## ZnFe(PO4)2 (P2_1/m, monoclinic)
r2SCAN+U results
calculated band gap: 0.0 eV

## Sr2Rh3 (Cmce, orthorhombic)
r2SCAN meta-GGA results
L*: 79
a* coordinate in CIELAB color space: -1
color parameter b*: 1
C* (CIELAB color): 2

## Y3Ni7Si2 (R-3m, rhombohedral)
r2SCAN meta-GGA results
remark: metallic, and in good metals electrons carry most of the heat
bulk/shear modulus ratio: 2.26
longitudinal wave velocity: 5.64 km/s
sound velocity v_T (shear mode): 2.97 km/s
average acoustic velocity: 3.32 km/s
Debye temperature (Θ_D): 406 K
theoretical minimum κ_L: 1.1 W/mK

## PrAlH6 (R-3m, rhombohedral)
r2SCAN meta-GGA results
bulk/shear modulus ratio: 1.39
longitudinal wave velocity: 6.10 km/s
sound velocity v_T (shear mode): 3.69 km/s
average acoustic velocity: 4.08 km/s
Debye temperature (Θ_D): 575 K
theoretical minimum κ_L: 1.7 W/mK

## TlAsP2Se6 (P2_1, monoclinic)
r2SCAN+rVV10 results
number of electrons in occupied 3p states per P atom: 3.0
number of electrons in occupied 4p states per Se atom: 4.3
barycentre of the filled part of the Se 4p band referenced to the valence band edge E_v: -2.54 eV

## TiFeCo2Ir2Al2 (P-4m2, tetragonal)
r2SCAN meta-GGA results
cell volume per atom: 13 Å³/atom

## C11H11NO3 (P-1, triclinic)
r2SCAN+rVV10 results
energy offset between the first and second valence bands: 0.25 eV

## TiW2Cr (F-43m, cubic)
r2SCAN meta-GGA results
plasma energy: 5.17 eV
RMS Fermi velocity: 4.17 ×10⁵ m/s
λ × ρ_0: 8.34 ×10⁻¹⁶ Ω m²

## Hf4SiC2S (P-6m2, hexagonal)
r2SCAN meta-GGA results
N(E_F) including spin-orbit coupling: 0.37 per eV per atom
E_coh with spin-orbit coupling: 7.02 eV/atom

## MgMn(SeO4)2 (I-4m2)
r2SCAN+U results
largest sphere-integrated spin magnetic moment: 4.33 μ_B

## Sc4Sn2C (I4/mmm, tetragonal)
r2SCAN meta-GGA results
remark: metallic, and in good metals electrons carry most of the heat
bulk/shear modulus ratio: 1.62
longitudinal wave velocity: 5.65 km/s
sound velocity v_T (shear mode): 3.28 km/s
average acoustic velocity: 3.64 km/s
Debye temperature (Θ_D): 392 K
theoretical minimum κ_L: 0.89 W/mK

## MnPtSi (P-6m2, hexagonal)
r2SCAN meta-GGA results
average Bader volume of Mn: 10.6 Å3
average Bader volume of Pt: 20.9 Å3
average Bader volume of Si: 12.2 Å3

## BaAs2S4 (P1, triclinic)
r2SCAN+rVV10 results
energy above hull (E_hull): 67 meV/atom
E_coh per atom: 3.79 eV/atom
mass density: 3.64 g/cm³

## NaCu2AuCl8 (P2/m, monoclinic)
r2SCAN+rVV10 results
energy separation to the next valence band of the same spin: 0.00 eV

## Ba2Sr3CaTe6 (C2/m)
r2SCAN+rVV10 results
formation energy from the elements: -2.0 eV/atom

## MgSc2S4 (magnesium scandium sulfide) (Fd-3m, cubic)
r2SCAN meta-GGA results
band-gap shift per unit pressure: -15.6 meV/GPa
calculated change in band gap per unit volumetric strain: 1.18 eV
calculated change in the smallest direct energy gap per unit volumetric strain: 1.18 eV
bulk modulus: 75.7 GPa

## SrRh6GeAs3 (P-6m2, hexagonal)
r2SCAN meta-GGA results
L*: 77
a* coordinate in CIELAB color space: 0.00
color parameter b*: -2
C* (CIELAB color): 2

## ThPtSi (I4_1md, tetragonal)
r2SCAN meta-GGA results
DOS at E_F: 0.71 per eV per atom

## Cu2ZnGa (Pmmn, orthorhombic)
r2SCAN meta-GGA results
spectral position of the reflectivity minimum: 660 nm
minimum reflectance of the dip: 42 %

## ScIBr2 (C2/m, monoclinic)
r2SCAN+rVV10 results
hole eff. mass (7° from [101]): 0.87 mₑ
hole effective mass along [010]: 1.5 mₑ
hole eff. mass (6° from [10−1]): 2.7 mₑ

## CoRh5Ga4 (P4/mmm, tetragonal)
r2SCAN meta-GGA results
elastic stiffness constant C11: 313 GPa
elastic stiffness constant C12: 159 GPa
elastic stiffness constant C13: 159 GPa
elastic stiffness constant C33: 315 GPa
elastic stiffness constant C44: 94.1 GPa
elastic stiffness constant C66: 101 GPa

## MgAu7Al2 (I4/mmm, tetragonal)
r2SCAN meta-GGA results
nearest-neighbour Au–Al distance: 2.59 Å
nearest-neighbour spacing d(Au–Au): 2.88 Å
nearest-neighbour Mg–Au distance: 2.88 Å

## Y3Ga5SnO14 (P321, trigonal)
r2SCAN meta-GGA results
formation energy from the elements: -2.6 eV/atom

## D022 VNi3
r2SCAN meta-GGA results
calculated band gap: 0.0 eV

## Sr2Ti6O11N2 (Cm, monoclinic)
r2SCAN meta-GGA results
formation energy from the elements: -3.1 eV/atom

## CaScSe2 (R-3m, rhombohedral)
r2SCAN meta-GGA results
orbital-resolved DOS at E_F for Ca 3d (eV⁻¹ per Ca atom): 0.27
orbital-resolved DOS at E_F for Sc 3d (eV⁻¹ per Sc atom): 1.41
orbital-resolved DOS at E_F for Se 4p (eV⁻¹ per Se atom): 0.055

## La2CuAuAl6 (P4mm, tetragonal)
r2SCAN meta-GGA results
G: 55.9 GPa
elastic modulus (E): 139 GPa
ν: 0.24
mass density: 5.75 g/cm³
bulk modulus: 88.6 GPa
elastic anisotropy (universal index): 0.27

## SrPbCdO2Br2 (Cm)
r2SCAN meta-GGA results
principal component of the electric field gradient at the cadmium site: -28.5 ×10²¹ V/m²
EFG asymmetry parameter η at the Cd site: 0.10

## NiCr2TiO6 (R3)
r2SCAN+U results
bulk modulus B: 221 GPa

## Fe2MnSi (P4/mmm, tetragonal)
r2SCAN meta-GGA results
formation energy from the elements: -0.2 eV/atom

## Ti6SnSb (Amm2, orthorhombic)
r2SCAN meta-GGA results
average Ti Bader charge: 0.58 e
average Sn Bader charge: -1.71 e
average Sb Bader charge: -1.76 e

## Na2PdS2 (Cmc21)
HSE06 hybrid DFT results
calculated band gap: 2.0 eV